Computed values

When a Zn atom (with a share of the trapped electrons; neighbours O at 2.00, 2.02 and 2.03 Å; nearest metal In at 2.58 Å; 2.36 Å from the defect) at interstitial H (charge -1; as a hydroxyl; nearest metals Zn at 2.4 Å, Ga at 2.4 Å, Zn at 2.4 Å, Zn at 2.7 Å and Ga at 3.1 Å) in amorphous In-Ga-Zn-O (In:Ga:Zn = 2:1:3) is calculated with r²SCAN ΔSCF (remark: not checked against measurements; a learned potential made the glass; it may ionize in a larger cell; metals trap two of the electrons, and in HSE06 such forms are almost never as stable as charge +1; without the cell's charged background, about 0.2 eV higher per unit of positive charge), the Zn 2p core-level shift (CLS) from the mean Zn binding energy in the pristine film is -0.24 eV.